When Mg6ZnVO8 (No. 123) is calculated with r2SCAN+U, the vibrational contribution to the free energy at 50 K is 70 meV per atom, the vibrational contribution to the free energy at 100 K is 69 meV per atom, the vibrational contribution to the free energy at 200 K is 64 meV per atom, the vibrational contribution to the free energy at 298 K is 52 meV per atom, the vibrational contribution to the free energy at 600 K is -21 meV per atom and the vibrational contribution to the free energy at 1000 K is -174 meV per atom.
We ran HSE06 on suolunite (Ca2Si2O5(OH)2·H2O) (Fdd2) and found that its ε_inf is 2.60, its refractive index is 1.61, its optical anisotropy Δn is 0.010, its R (below Eg) is 0.055 and its electronic polarizability is 13.6 Å³ per formula unit. When it is measured, the refractive index is 1.623 (suolunite, at 589 nm, greatest principal value).
We ran r2SCAN+rVV10 on SrIrCl6 (No. 15) and found that its average on-site harmonic force constant for strontium is 49 N/m, its average on-site harmonic force constant for iridium is 385 N/m and its average on-site harmonic force constant for chlorine is 98 N/m.
We ran r2SCAN on BaPr2ZnS5 (No. 140) and found that its main Raman peak position is 117 cm⁻¹, its percentage share of the strongest Raman line in the spectrum's area is 24, its differential Raman cross section per unit volume of the strongest line is 160 ×10⁻⁹ per cm per sr, its differential Raman cross section per unit volume summed over all lines is 650 ×10⁻⁹ per cm per sr and its average electronic dielectric constant is 6.40.
When Rb2SrP2O7 (No. 15) is calculated with r2SCAN, the Δa/a (%) per 1% ΔV/V is 0.26, the percent change in lattice parameter b per 1% change in volume is 0.32 and the relative change in cell parameter c (%) for a relative volume change of 1% is 0.39.
When TaO(PO4) (P4/n) is calculated with r2SCAN, the bulk modulus is 101 GPa.
We ran r2SCAN+SOC on electrons in CdZn2S3 (Cc) and found that its thermopower S with 1e+18 carriers/cm³ at 300 K is -278 μV/K, its thermopower S with 1e+19 carriers/cm³ at 300 K is -110 μV/K and its thermopower S with 1e+20 carriers/cm³ at 300 K is -29 μV/K.
We ran r2SCAN+U on Ni2Si(P2O7)2 (No. 15) (T = 600 K) and found that its phonon frequency below which 50% of the heat is carried for a grain size of 100 nm is 75 cm⁻¹ and its phonon frequency below which 90% of the heat is carried for a grain size of 100 nm is 506 cm⁻¹.
When holes in AgMg2GaSe4 (No. 121) is calculated with r2SCAN+SOC, the thermopower S with 1e+18 carriers/cm³ at 600 K is 758 μV/K, the thermopower S with 1e+19 carriers/cm³ at 600 K is 560 μV/K, the thermopower S with 1e+20 carriers/cm³ at 600 K is 364 μV/K and the thermopower S with 1e+21 carriers/cm³ at 600 K is 178 μV/K.
When B2 VRu (T = 600 K) is calculated with r2SCAN, the third-order anharmonic force in classically sampled thermal configurations as a percent of the harmonic force is 20, the % of heat-carrying phonon scattering from 4ph processes is 19 and the coherences' conductivity κC as a percentage of total lattice thermal conductivity is 2.
When InGeAsS (P3m1) (at 300 K) is calculated with r2SCAN+rVV10, the wavenumber below which vibrational modes carry 50% of the heat current is 58 cm⁻¹ and the wavenumber below which vibrational modes carry 90% of the heat current is 106 cm⁻¹.
When Ca3Al2As4 (C2/c) (at 600 K) is calculated with r2SCAN, the phonon frequency below which 50% of the heat is carried for a grain size of 100 nm is 53 cm⁻¹ and the phonon frequency below which 90% of the heat is carried for a grain size of 100 nm is 178 cm⁻¹.
We ran r2SCAN on Li6Sr3Ta2O11 (Pmma) and found that its vibrational contribution to the free energy at 50 K is 65 meV per atom, its vibrational contribution to the free energy at 100 K is 64 meV per atom, its vibrational contribution to the free energy at 200 K is 56 meV per atom, its vibrational contribution to the free energy at 298 K is 40 meV per atom, its vibrational contribution to the free energy at 600 K is -46 meV per atom and its vibrational contribution to the free energy at 1000 K is -214 meV per atom.
When Ba4TeSe3 (Pmmm) is calculated with r2SCAN+rVV10, the gravimetric heat capacity at constant volume (298 K) is 0.214 J g⁻¹ K⁻¹.
We ran r2SCAN+U on LaNiIrO6 (No. 149) (remark: has imaginary modes) and found that its largest imaginary phonon frequency is -54 cm⁻¹ and its highest phonon frequency ω_max is 738 cm⁻¹.
When mobile electrons in Ca4AsNSe (No. 107) is calculated with HSE06+SOC, the thermopower S with 1e+18 carriers/cm³ at 900 K is -539 μV/K, the thermopower S with 1e+19 carriers/cm³ at 900 K is -343 μV/K and the thermopower S with 1e+20 carriers/cm³ at 900 K is -165 μV/K.